With DFT-r2SCAN, we obtain for rhombohedral NpCm2O5 (R-3m) an enthalpy of formation of -3.56 eV per atom.

With DFT-r2SCAN, we obtain for monoclinic calcium actinium ruthenium oxide Ca2AcRuO6 (P21) an enthalpy of formation of -2.71 eV per atom.

With r2SCAN+rVV10, we obtain for rhombohedral InGeTe3 (R-3) an enthalpy of formation of -0.26 eV per atom.

Calculations on LiMgCuGe (F-43m) with DFT-PBE yield an enthalpy of formation of -0.17 eV per atom.

Calculations on tetragonal yttrium ruthenium phosphide YRu2P2 (I4/mmm) with DFT-r2SCAN yield an enthalpy of formation of -1.13 eV per atom.

With DFT-r2SCAN, we obtain for tetragonal scandium molybdenum oxide ScMoO4 (I41/a) an enthalpy of formation of -2.79 eV per atom.

Calculations on orthorhombic intermetallic Ac4Pd5Bi (Immm) with DFT-r2SCAN yield an enthalpy of formation of -0.88 eV per atom.

With r2SCAN+rVV10, we obtain for rhombohedral Rb3Lu3Te2S4 (R-3m) an enthalpy of formation of -1.90 eV per atom.

With r2SCAN+U+rVV10, we obtain for Mn(OH)3 (P1) an enthalpy of formation of -1.40 eV per atom. In experiments on Mn(OH)3 (phase not stated), the formation enthalpy is -221 kcal/mol (298 K).

With DFT-r2SCAN, we obtain for orthorhombic rubidium potassium nickel oxide RbK3Ni4O8 (Cmm2) an enthalpy of formation of -1.19 eV per atom.

Calculations on cubic lutetium mercury sulfide Lu2HgS4 (Fd-3m) with DFT-r2SCAN yield an enthalpy of formation of -1.74 eV per atom.

Calculations on rhombohedral intermetallic Ti2Co4CdSn (R-3m) with DFT-PBEsol yield an enthalpy of formation of -0.27 eV per atom.

With r2SCAN+U, we obtain for trigonal cobalt iron chloride Co3Fe2Cl12 (P-31m) an enthalpy of formation of -1.06 eV per atom.

With DFT-r2SCAN, we obtain for LaCu3Rh4O12 (Im-3) an enthalpy of formation of -1.27 eV per atom.

With r2SCANh, we obtain for LuTaO4 (P21/m) an enthalpy of formation of -3.33 eV per atom.

With DFT-PBE, we obtain for rhombohedral cesium potassium copper arsenide CsK2Cu3As2 (R-3m) an enthalpy of formation of -0.32 eV per atom.

Calculations on tetragonal lithium magnesium fluoride Li2MgF4 (P4122) with r2SCAN0 yield an enthalpy of formation of -3.52 eV per atom.

With DFT-r2SCAN, we obtain for Li6NI3 (I4/m) an enthalpy of formation of -1.02 eV per atom.

Calculations on cubic cesium tin bromide CsSnBr3 (Im-3) with r2SCAN+rVV10 yield an enthalpy of formation of -1.35 eV per atom.

Calculations on hexagonal calcium arsenide CaAs (P-62m) with HSEsol yield an enthalpy of formation of -1.23 eV per atom.

Calculations on SrMnFeO4 (Cc) with DFT-r2SCAN yield an enthalpy of formation of -2.19 eV per atom.

Calculations on tetragonal strontium tantalum tungsten oxide Sr2Ta2W2O13 (I4/mmm) with DFT-r2SCAN yield an enthalpy of formation of -2.87 eV per atom.

With DFT-r2SCAN, we obtain for orthorhombic titanium iron phosphide TiFeP (Pnma) (no spin) an enthalpy of formation of -0.96 eV per atom.

Calculations on trigonal calcium magnesium rhodium boride CaMgRh2B2 (P-3m1) with DFT-r2SCAN yield an enthalpy of formation of -0.40 eV per atom.

Calculations on Rb2PtI6 (P4/mnc) with DFT-PBE yield an enthalpy of formation of -0.79 eV per atom.

Calculations on monoclinic strontium nickel oxide SrNi2O5 (C2/c) with DFT-r2SCAN yield an enthalpy of formation of -1.53 eV per atom.

With HSEsol, we obtain for BaAg2SiTe4 (I-42m) an enthalpy of formation of -0.64 eV per atom.

With DFT-r2SCAN, we obtain for tetragonal cesium uranium oxide Cs2UO4 (I4/mmm) an enthalpy of formation of -2.84 eV per atom. Measurements on it find a formation enthalpy of -1928.5 kJ/mol (powder, 298.15 K, from HF cycle, solution calorimetry).

Calculations on orthorhombic molybdenum silicide MoSi2 (C222) with DFT-PBE yield an enthalpy of formation of -0.47 eV per atom. In the lab, MoSi2 (tetragonal, I4/mmm) shows a formation enthalpy of -131.5 kJ/mol.

With DFT-r2SCAN, we obtain for tetragonal barium copper niobium nitride Ba3CuNbN4 (P4/nmm) (no spin) an enthalpy of formation of -0.84 eV per atom.

Calculations on Zr5Pb3P (P63/mcm) with DFT-r2SCAN yield an enthalpy of formation of -0.72 eV per atom.

With DFT-r2SCAN, we obtain for tetragonal Li2B4O7 (I41cd) an enthalpy of formation of -2.59 eV per atom. In the lab, it shows a formation enthalpy of -3363.9 kJ/mol.